First-principles data

At the PBEsol level, KLiTe (space group P6_3/mmc, No. 194) shows a compression modulus of 20 GPa.